Calculated properties

1. orthorhombic CaTiO3 (space group Pnma), Bi substituting for Ca, 25% Bi: DFT-r2SCAN length of lattice vector a 5.497 Å, b-axis length 7.685 Å, c lattice constant 5.395 Å, ⟨dNN⟩ (dopant site, 8-fold coordination) 2.504 Å, relative change in mean atomic volume 2.280 %
2. Bi3Ca5 (space group P63/mcm), arsenic atom occupying a bismuth lattice site, 1 in 12: DFT-r2SCAN length of lattice vector a 9.153 Å, c lattice constant 7.094 Å, ⟨dNN⟩ (dopant site, 11-fold coordination) 3.445 Å, relative change in mean atomic volume -1.496 %